We ran HSE06 hybrid DFT on MgBe2ZnSe2S2 (P2, #3) (remark: doubtful: it includes the strain energy of another functional's geometry) and found that its energy of mixing from MgBe2ZnSe4 and MgBe2ZnS4 in the P-42m structure is 10.45 meV/atom.